Simulation summary

1. α-cristobalite SiO2(101) with 4.9 single silanols per nm², reaction O-GaEt2* + H2 → O-GaHEt* + C2H6 (co-reactant's ligand exchange; following O-H* + GaEt3 → O-GaEt2* + C2H6; the grafted Ga is bonded to one O and one OH of the surface), 1.63 nm² cell: r2SCAN+rVV10 final length of the Ga-H bond formed in the reaction 1.56 Å
2. 8-formula-unit SrTiO3 perovskite supercell with 3 Nd substituted for Sr and 3 Al for Ti, one quasi-random cell, stress-free, space group P1: GGA-PBEsol (remark: not checked against measurements; 4f levels left out) theoretical energy gap 2.04 eV
3. 4H-SiC(0001) slab whose top Si atoms each carry one OH, ordered monolayer of the silanetriol C6H3F5O3Si (O-H* + R-Si(OH)3 → O-Si(OH)2R* + H2O, R = pentafluorophenyl), 3.05 molecules per nm², 1 per cell: rev-vdW-DF2 (remark: not checked against measurements; on the hexagonally stacked one of this polytype's two terraces; the silanes aren't cross-linked) average reaction energy per adsorbate (uncoated surface and gas as reference, negative = favourable) -0.70 eV, energy change per unit area on reaction of the gas with the uncoated surface (negative if energy is released) -2.1 eV/nm²
4. aqueous cleavage of the Si-H bond of SiF3-H by OH⁻ with N(CH3)4⁺, 3 further explicit waters, etchant at 1 mol/L, its parts already together, associative path: PBE0-D3(BJ)/SMD//B3LYP-D4 (remark: this method missed its lab check; in ωB97M-V/SMD it lies below a neighboring minimum, so is no barrier from that side) ΔG_TS2 relative to the free reactants (Si-O bond forming, T = 25 °C) -42.0 kJ/mol
5. TaN (P-62m), dissolved K, rich limits set by the pure elements or spontaneous vacancies, ignoring other compounds: optB86b-vdW on r2SCAN geometries (remark: the same calculation in r2SCAN missed its lab check; may not be converged with the cell's size; this route is in doubt) activation energy for Ta-vacancy-mediated diffusion at equilibrium under Ta-rich conditions, referenced to the most stable site 7.04 eV, Q (V_Ta mechanism, equilibrium, N-rich, from the most stable site) 4.36 eV
6. a-Ga2O3, one Kr atom, at one cell's lowest site, centred 0.7 Å from the nearest atom of the undisturbed glass, closest contact Kr to O 2.74 Å: rev-vdW-DF2 on r2SCAN+rVV10 geometries (remark: not checked against measurements; a learned potential made the glass; bonds of the glass change) binding energy of the dissolved species in the host (free gas as zero, negative if bound) 1.92 eV
7. dissociation of adsorbed Si3H8 into adsorbed SiH3SiH2 and SiH3 on the Si-terminated NiSi2(111) surface precovered with 15.6 silicon atoms per nm², 1.15 nm² cell: harmonic transition-state theory on r2SCAN+rVV10//rev-vdW-DF2 (remark: the same calculation in rev-vdW-DF2 missed its lab check on clean surfaces' barriers) log10 of the rate constant of the forward reaction in s⁻¹ at 200 °C 0.8, log10 of the rate constant of the forward reaction in s⁻¹ at 300 °C 2.7, log10 of the rate constant of the forward reaction in s⁻¹ at 400 °C 4.1, log10 γ at 300 °C, γ = reaction probability per gas-surface collision -10.1
8. monoclinic (P21/c) HfO2 with Ho on 12.5% of the cation sites and compensating vacancies on 3.12% of the O sites, stress-free, one quasi-random Hf28Ho4O62 cell: r2SCAN meta-GGA (remark: not checked against measurements) ⟨ε_∞⟩ 4.44
9. Ge, boron–vacancy pair (VGe–BGe), net spin 1 μB at charge 0 and 0 μB at charge -1: HISS (remark: the spin is unsure; a lower electronic state was found; the pair isn't bound at some charges; such values missed their lab check) emission FWHM at 0 K for electron capture in charge state 0 0.10 eV, photoluminescence linewidth at 0 K for recombination of a valence-band hole with the defect in charge state -1 0.10 eV
10. otherwise H-terminated C(110) diamond surface, reaction CH3* → CH2* + H* (decomposition of an adsorbed fragment; the group's H moves to a surface C atom that is bonded to its site) at two bonded surface atoms (C-CH3 and bare C), 1.07 nm² cell: transition-state theory on HSE06-D3(BJ)//r2SCAN+rVV10 (remark: r2SCAN+rVV10 missed its lab check on barriers) common logarithm of the barrier-crossing rate coefficient in s⁻¹ at 700 °C 4.9, common logarithm of the barrier-crossing rate coefficient in s⁻¹ at 900 °C 6.3, common logarithm of the barrier-crossing rate coefficient in s⁻¹ at 1100 °C 7.3
11. amorphous Ga-Zn-O with Ga:Zn = 1:2, Zn atom (bonded to 4 O; 2.59 Å from the defect) at interstitial H (charge +1; as a hydroxyl; nearest metals Ga at 2.5 Å, Zn at 2.6 Å, Zn at 2.7 Å, Ga at 2.8 Å and Zn at 3.0 Å): r2SCAN meta-GGA (remark: not checked against measurements; a learned potential made the glass; includes a lasting rearrangement of the glass; without the cell's charged background, about 0.2 eV higher per unit of positive charge; with the core hole its sign may differ) initial-state Zn 1s core-level shift (CLS) from the mean Zn binding energy in the defect-free film 0.33 eV, Zn 1s BE shift (initial state only, same atom, defective minus pristine) 0.06 eV
12. initially bare Al(111), then modified (added Cl: 3.6 per nm²), recoil ejection of AlCl from the surface, kick along the outward normal to the group fragment of 1 Al and 1 Cl as a whole with ligands that it shared with its neighbours, which has 8 Al-Al and 1 Cl-Al bonds to the surface and whose Al lies 3.55 Å below the highest atom, 0.83 nm² cell at 0 K, one trajectory after a recoil of 4.001 eV: r2SCAN molecular dynamics potential energy change ΔV at 159.52 fs along the trajectory 2.79 eV, potential energy change ΔV at 198.48 fs along the trajectory 2.80 eV, potential energy change ΔV at 245.23 fs along the trajectory 3.09 eV, potential energy change ΔV at 288.08 fs along the trajectory 2.85 eV